amorphous InGaZnO4 of low density (4.75 g/cm³), In atom (bonded to 4 O and 1 H; to 5 O without the defect; 2.29 Å from the defect) at an O vacancy holding one H (charge +1; as H on metal; the missing O was bonded to 3 In; nearest metals In at 2.0 Å, In at 2.2 Å, In at 2.3 Å, Ga at 3.2 Å and Zn at 3.6 Å) by LAK on r2SCAN geometries (remark: such values missed their lab check, which had only other elements; a learned potential made the glass) => C_Q (e²qQ/h) of ¹¹⁵In -388 MHz
amorphous phase of In-Ga-Zn-O with 2:1:2 cation stoichiometry, In atom (bonded to 4 O; to 5 O without the defect; 2.49 Å from the defect) at an O vacancy holding two H (charge +2; as one H on metal and a hydroxyl; the missing O was bonded to 3 In and 1 Ga; nearest metals Ga at 1.8 Å, In at 2.3 Å, In at 2.5 Å, In at 2.5 Å and Ga at 3.6 Å) by HSE06 on r2SCAN geometries (remark: such values missed their lab check, which had only other elements; a learned potential made the glass; the sign means little, as η is near 1) => C_Q (e²qQ/h) of ¹¹⁵In -267 MHz